Computed values

Formula & Symmetry & Case & Method & Result \\
\hline
HfTa2MoC4 & R3m & +1.5% uniaxial strain along [1-100] & PBEsol & density of electronic states g(E) within roughly 0.2 eV on either side of the Fermi level 0.322 states/eV per atom; elastic strain energy 3.658 meV/atom; stress along the uniaxial loading direction (positive for tension) 7.180 GPa \\
Ru$_{7}$Rh$_{3}$ & P3m1, trigonal & +3% biaxial strain in the (10-10) plane, other dimensions held & PBEsol & density of electronic states g(E) within roughly 0.2 eV on either side of the Fermi level 1.056 states/eV per atom; elastic strain energy 53.15 meV/atom; average in-plane stress (σ$_{xx}$ + σ$_{yy}$)/2 (tensile > 0) 19.86 GPa \\
ordered Sn$_{0.1}$Si$_{0.4}$Ge$_{0.5}$ & Cm, monoclinic & - & HSE06@PBE & calculated bandgap 0.87 eV \\
ordered BiInSe$_{0.5}$Te$_{2.5}$ & - & nanosheet & PBEsol & direction-averaged hole mass m$_{h}$ (harmonic mean) 0.239 m0 \\